First-principles data

We ran vdW-DF-cx on a substitutional vanadium impurity at the Sn site (site 1 of 2) in ordered Mg0.5Cd0.5SnO3 (No. 146) (1 in 8) (remark: doubtful: it includes the strain energy of another functional's geometry) and found that its ΔE_sub is -2.13 eV. We ran PBE on a substitutional O impurity at the N site in ZrN (No. 194) (1 in 18) and found that its ΔE_sub is -1.78 eV. When F substituting for O (3-fold site) in ZrO2 (Pca21) (1 in 16) is calculated with SevenNet-0 (machine-learned potential), the ΔE_sub is 0.14 eV. We ran PET-OMat-S (machine-learned potential) on a substitutional Zn impurity at the Al site in Heusler VMn2Al (1 in 8) and found that its ΔE_sub is 1.16 eV.